Simulation summary

Crystal & Space group & Functional & Density [g/cm³] & Energy above competing phases [meV/atom] & Cohesive energy [eV/atom] \\
\hline
SrGeP2 & Pna2_1 & r²SCAN+rVV10 & 3.72 & 93 & 3.93 \\